Calculated properties

| crystal | symmetry | case | theory | remark | result |
|---|---|---|---|---|---|
| clean (100) surface of silicon with p(2×2) ordering of buckled dimers | - | C atom (in C5MoO5; bonded to O and Mo; one of 5 alike) of reacted Mo(CO)6 (split into C5MoO5 (on Si) and CO (on Si)), coverage = 0.85/nm2 | HSE06 ΔSCF on r2SCAN+rVV10 geometries | its lab check passed, but had no case like this; other products may be lower; less sure, as electrons probably drifted into a level that the hole pulls down | C 1s XPS peak position on a binding-energy scale zeroed at the adsorbate-free surface's vacuum level and calibrated with one measured line 292.22 eV |
| intermediate in the aqueous cleavage of the Al-O bond of Al(OH)2(H2O)-OAl(OH)2(H2O) (a cluster model of Al2O3) by acetic acid | - | 3 further explicit waters, etchant at 1 mol/L, a path on which the metal first binds the new group; at this point: with the bond whole and a new group other than water on the metal | B3LYP-D4/C-PCM | - | d(Al–O) for the bond to the leaving group 1.834 Å |
| Zn$_2$SiO$_4$ glass | - | reaction Si-O + H2O → Si-OH + H-O of one molecule with one Si-O bond, at one 1.65 Å bond picked as typical, with the attacked Si bonded to 4 O, and the leaving O to 1 Si and 2 Zn at angles of 117° and 134° to the bond, with the molecule beside it, before it reacts | r2SCAN+rVV10 | a learned potential made the glass; other bonds change too | r(Si_attacked–O_leaving) 1.65 Å; separation between the Si under attack and the incoming molecule's O 4.75 Å; distance between the O of the molecule and the transferred H 1.04 Å; distance between the leaving O and the transferred H 3.78 Å |
| brookite TiO2 with 1 Mg for Ti and 1 O vacancy in 8 formula units | - | lowest arrangement found, stress-free, space group P1 | r2SCAN+rVV10 | not checked against measurements; the brookite cell's phonons weren't tested | shortest cell length 5.178 Å; second-longest lattice constant 5.570 Å; largest lattice constant 9.358 Å; volume per f.u. 33.67 Å^3; greatest distance of any atom from its ideal site 0.90 Å |
| the reaction Al(CH3)2(Cp)* → Al(CH3)2* + (Cp)* on Al-terminated γ-TiAl(110) | - | - | r2SCAN+rVV10//rev-vdW-DF2 | the same calculation in rev-vdW-DF2 missed its lab check; only an estimate, as no saddle converged; the slab's lower magnetic state isn't used; further bonds break past the saddle | activation energy (E$_a$) relative to the adsorbed reactant state 0.37 eV; apparent activation barrier, referenced to the gas-phase reactant -0.92 eV |
| substitutional chlorine impurity (Cl_O) in low-density (5.24 g cm⁻³) amorphous InGaZnO$_4$ | - | charge -1, as a chloride ion, with two electrons trapped near it, with Cl bonded to Zn at 2.34 Å, In at 2.70 Å | r2SCAN | a learned potential made the glass; the ion has left its site, so it's more like an interstitial near a neutral vacancy; a lower form of another sort isn't counted | highest harmonic vibrational frequency of the defect atoms (host fixed) 246 cm^-1; Bader charge q$_{Bader}$ of that Cl -0.71 e |
| gaseous LaCl2(NHMe) | - | - | PBE0-D3(BJ) | - | molecular dipole 3.60 D; ε$_{HOMO}$ -7.10 eV; theoretical HOMO-LUMO energy gap 5.14 eV; ZPVE 142.7 kJ mol⁻¹; standard entropy S° at 298 K 406 J/(mol K); harmonic frequency of the mode with the highest IR intensity 311 cm^-1 |
| second TS in the Si-O bond-breaking reaction of the SiO$_2$ model cluster SiF$_3$-OSi(OH)F$_2$ with HF$_2$⁻(aq) | - | 3 further explicit waters, etchant at 1 mol/L, associative path; at this point: Si-F forms and H transfer | ωB97M-V/SMD//B3LYP-D4 | - | Wiberg bond order (WBO) of the silicon–oxygen bond to the leaving group 0.61; central Si atomic charge (IAO) 2.04 e; intrinsic atomic orbital (IAO) charge of the departing oxygen -1.03 e; bond order (Wiberg) of the nascent Si–F bond 0.08 |
| polar orthorhombic (Pca21) ZrO2 with Ga on 6.25% of the cation sites and Nb on 6.25% of the cation sites | - | stress-free, one quasi-random Zr28Ga2Nb2O64 cell, single domain, axis 1 the long one and 3 along the polarization as counted from fluorite | r2SCAN | not checked against measurements | e33 -1.78 C/m2; e31 -2.89 C/m2; e32 -2.30 C/m2; e15 -0.45 C/m2; e24 0.92 C/m2 |
| polar Pca2₁ phase of HfO$_2$ with 6.25 cat.% Nb and N on 3.12% of anion sites | - | fully relaxed Hf$_{30}$Nb$_2$O$_{62}$N$_2$ supercell, one special quasi-random structure | r2SCAN+rVV10 | - | average Z*$_{Born}$(Nb) 6.00 e; average Z*$_{Born}$(Hf) 5.24 e; average Z*$_{Born}$(O) -2.63 e; average Z*$_{Born}$(N) -3.18 e |
| decomposition of surface-bound CH$_3$NC(CH$_3$)NCH to surface-bound CH$_3$NC(CH$_3$)NC and hydrogen adatom on Ir(111) | - | - | harmonic transition-state theory on optB88-vdW//rev-vdW-DF2 | the same calculation in rev-vdW-DF2 missed its lab check on barriers | lg(k$_{fwd}$/s⁻¹) at 200 °C 5.0; lg(k$_{fwd}$/s⁻¹) at 300 °C 6.4; lg(k$_{fwd}$/s⁻¹) at 400 °C 7.4; log10 of the reverse rate constant in s⁻¹ at 300 °C, per site at unit coverages 4.4 |
| CsCl-type IrAl Σ3 (22$\bar{1}$)/(001)[1$\bar{1}$0] asymmetric tilt grain boundary | - | - | r2SCAN | - | distance from the centre of the largest interstitial void to the nearest atomic nucleus 2.11 Å |
| CH$_4$ on the (001) face of fluorinated monoclinic HfO$_2$ with 7.6 bridging F/nm² | - | molecular adsorption, coverage 0.95 nm⁻² | ωB97M-V//r2SCAN+rVV10 | not checked against measurements; one of several forms of this termination; the surface is metastable, as it has a lower form | E$_{ad}$ (negative values indicate attraction to the surface) -0.30 eV |
| RuSi | Pm$\bar{3}$m, No. 221 | chlorine interstitial (Cl$_\text{i}$) | PBEsol + defect scattering theory | not checked against measurements; may not be converged with the cell's size | residual resistivity per atomic percent in the dilute limit 23.2 μΩ cm per at.% |
| the gas-phase dissociative electron attachment e⁻ + SiH3(OtBu) → SiH3⁻ + OtBu | - | - | r2SCAN-D4//ωB97X-D3(BJ) | not checked against measurements | thermochemical threshold E$_{th}$(0 K) 3.13 eV |
| pristine Cu(111) | - | reaction [C4H9S]* + HfCp(NMe2)3 → NMe2* + [C4H9S]Hf(C5H5)(NMe2)2* (HfCp(NMe2)3 = (cyclopentadienyl)tris(dimethylamido)hafnium) at a full inhibitor layer of diethyl sulfide (bound by Et2S → C4H9S* + ½ H2; 2.7 per nm²), 1.48 nm² periodic slab, gas held at 10 Pa | transition-state theory on r2SCAN+rVV10 | not checked against measurements; an unconfirmed saddle; with estimated vibrations | log10 of the frequency factor for reaction of the adsorbed molecule in s⁻¹ at 250 °C 12.7; log10 of the forward rate constant from the adsorbed state (s⁻¹) at 250 °C -6.6 |
| gas-phase reaction GeCp2 → GeCp + Cp | - | - | a collision-limit estimate on CCSD(T)//PBE0-D3(BJ) | not checked against measurements | log10 of the upper-bound first-order rate constant (s⁻¹) in the high-pressure limit at 200 °C -10.8; log10 of the upper-bound first-order rate constant (s⁻¹) in the high-pressure limit at 300 °C -5.5; log10 of the upper-bound first-order rate constant (s⁻¹) in the high-pressure limit at 400 °C -1.7 |
| 0.5 ML O(3-fold hollow)/Mo(110)-(2×1) | - | N atom (bonded to C and N, and to Mo of the surface) of intact adsorbed 1,2,4-triazole, coverage = 0.89/nm2 | RPBE ΔSCF on r2SCAN+rVV10 geometries | its lab check passed, but had no case like this | N 1s BE (vs. E$_F$, one-point calibration to experiment) 400.21 eV |
| MoOCl$_4$ on H-precovered Co(0001) at one monolayer, H in fcc hollows | - | molecular adsorption, coverage 1.19 nm⁻² | r2SCAN+rVV10 | - | closest-contact distance between adsorbate Cl and surface Co atoms not bonded to each other 3.45 Å; largest Mo-Cl bond length change upon adsorption 0.048 Å; largest Mo-O bond length change upon adsorption -0.005 Å |
| GaN | P6$_3$mc, No. 186 | Mn_Ga at a c-type screw threading dislocation, Burgers vector b = [0001], ξ ∥ [0001], most stable core structure found, defect spacing of 10.4 Å along the dislocation line | HSE06 on r2SCAN geometries | not checked against measurements | equilibrium charge state q at the dislocation core for E$_F$ = E$_{VBM}$ + E$_g$/2 1 e; equilibrium charge state q in the bulk for E$_F$ = E$_{VBM}$ + E$_g$/2 0.00 e; ε(+1/0) − E$_{VBM}$,bulk at the core 1.86 eV; ε(0/-1) − E$_{VBM}$,bulk at the core 2.07 eV; charge transition level ε(+2/+1) in the bulk, relative to the VBM 0.45 eV; charge transition level ε(+1/0) in the bulk, relative to the VBM 0.85 eV |
| isolated neutral Zr–Sn atom pair | - | lowest state found, E(AB) − E(A) − E(B) | scalar-relativistic LDA | not checked against measurements | V(r = 0.7 Å) 983.5 eV; V(r = 0.8 Å) 583.7 eV; V(r = 0.9 Å) 359.0 eV; V(r = 1 Å) 230.0 eV; V(r = 1.1 Å) 151.7 eV; V(r = 1.2 Å) 101.3 eV |
| bixbyite In2O3 | Ia-3 | La on In's site, C2-symmetric In site, neutral, 1e20 defects/cm³ | r2SCAN + T-matrix and Boltzmann transport | this method missed its lab check | lattice thermal conductivity at 300 K with a boundary scattering length of 20 nm 3.51 W/(m K); lattice thermal conductivity at 300 K with a boundary scattering length of 100 nm 5.62 W/(m K); lattice thermal conductivity at 300 K with a boundary scattering length of 1000 nm 9.34 W/(m K) |
| [In(AsH$_3$)]⁺ → [AsH$_3$]⁺ + In (gas phase) | - | - | ωB97M-V//ωB97X-D3(BJ) | not checked against measurements | dissociation energy D_0 4.48 eV |
| Ni$_5$Al$_3$ | Cmmm, No. 65 | nickel-site vacancy (V$_\text{Ni}$), a < b setting | PBEsol | the same calculation in r2SCAN missed its lab check on diffusion in compounds | activation energy for migration along [100] 1.40 eV; sum of defect formation energy and migration barrier along a, stoichiometric crystal at 300 °C 2.41 eV; migration energy along a, referenced to the lowest-energy metastable state on the migration path 1.23 eV; E$_m$ along b 1.40 eV; Q$_b$ (formation plus migration), stoichiometric composition at 300 °C 2.41 eV; migration energy along b, referenced to the lowest-energy metastable state on the migration path 1.23 eV |
| amorphous SiO$_2$ with 4.1 OH/nm² | - | RuO4 adsorbed on a full inhibitor layer of butylphosphonic acid (bound by BuPO3H2 + OH* → PC4H10O3* + H2O; 3.4 per nm²), supercell area of 1.45 nm² | HSE06-D3(BJ)//r2SCAN+rVV10 | not checked against measurements; one patch of a glass that a learned potential made; the slab has a lower form | molecular E$_{ads}$, negative for exothermic adsorption -0.70 eV |
| water-solvated [Pd(OH)$_2$(H$_2$O)$_2$] complex | - | singlet with a square-planar ligand arrangement | ωB97M-V/SMD//B3LYP-D4 with 12 explicit outer waters | - | average total charge on the outer waters (IAO analysis) 0.00 e |
| Σ13(431) symmetric tilt grain boundary about the [$\bar{1}$11] axis in fcc silver | - | - | r2SCAN | not checked against measurements | W$_{sep}$ (to plain, relaxed crystal faces) 1.63 J/m2; bulk cleavage energy on the grain boundary planes 2.17 J/m2 |
| In-Ga-O in the amorphous phase (In:Ga at. ratio 1:1) | - | O atom (bonded to 1 In and 2 Ga; to 2 In and 2 Ga without the defect; 3.88 Å from the defect) at interstitial H (charge -1; as a hydroxyl; nearest metals Ga at 2.4 Å, Ga at 2.5 Å, Ga at 2.5 Å, Ga at 2.8 Å and In at 2.9 Å) | r2SCAN | such values missed their lab check; a learned potential made the glass; it may ionize in a larger cell; metals trap two of the electrons, and in HSE06 such forms are almost never as stable as charge +1; includes a lasting rearrangement of the glass | ¹⁷O quadrupole coupling C_Q (eQV_zz/h) 4.32 MHz; quadrupolar asymmetry parameter η$_Q$ 0.72 |
| zinc-blende Ge$_{0.5}$Si$_{0.5}$ | - | lanthanum incorporated on the silicon sublattice (La$_\text{Si}$) | HSE06 | not converged with the cell's size; less sure for a partly filled d or f shell; a charge may not be stable; not checked against measurements | (+/0) defect level above the top of the valence band 0.46 eV; (+/0) defect level below the bottom of the conduction band 0.63 eV; (0/−) defect level above the top of the valence band 0.53 eV; (0/−) defect level below the bottom of the conduction band 0.56 eV |
| reaction of [In(H$_2$O)$_6$]³⁺ with NCS⁻ in water to give [In(NCS)(H$_2$O)$_5$]²⁺ and H$_2$O | - | ligand, in any protonation state: thiocyanate | LC-ωPBE-D3(BJ)/SMD//B3LYP-D4 with no outer waters | the same calculation in ωB97M-V/SMD missed its lab check; the method's mean absolute error on like measurements is 8.8 log units | log10 of the stability constant at 25 °C 9.8 |
| BaTiO$_3$ (perovskite) | - | (111) film at +2% biaxial strain, space group Cm, pseudocubic axes a ≤ b ≤ c, single domain at 0 K and fixed strain | PBEsol | the same calculation in r2SCAN+rVV10 missed its lab check; the cell is polar, so this may be a frozen ferroelectric's response; r2SCAN+rVV10 missed a lab check of how strain shifts anatase's soft mode | induced out-of-plane polarisation at a field of 1 MV/cm, in the softer sense 3.30 μC/cm2; volumetric energy storage density (ESD) at 1 MV/cm across the film thickness in the softer bias polarity 1.63 J/cm³ |
| reactant complex of the gas-phase reaction Al(CH3CH(CH3)O)(CH3)2 + Si(O)(OSiH3)2 → Al(OSi(OSiH3)2(OCH(CH3)2))(CH3)2 | - | singlet; second reactant: a molecular model of a silanone, which is an Si=O; surface modeled: silica | ωB97M-V//ωB97X-D3(BJ) | not checked against measurements | ΔH_298 with respect to the isolated reactants -237.4 kJ mol⁻¹ |